{"compound": "amorphous oxide of In and Zn in the atomic ratio 2:1", "system": "In atom (bonded to 6 O and 1 H; to 6 O without the defect; 2.01 Å from the defect) at interstitial H (charge -1; as H on metal; nearest metals Zn at 1.9 Å, In at 2.0 Å, Zn at 2.1 Å, Zn at 2.8 Å and In at 3.3 Å)", "method": "r2SCAN meta-GGA", "remark": "not checked against measurements; a learned potential made the glass; usually not the lowest form at this charge; without the cell's charged background, about 0.2 eV higher per unit of positive charge; with the core hole its sign may differ", "initial-state contribution to the In 1s binding energy shift from the average over In atoms in the defect-free film [eV]": 0.01, "change in the atom's initial-state In 1s binding energy on introducing the defect [eV]": -0.20}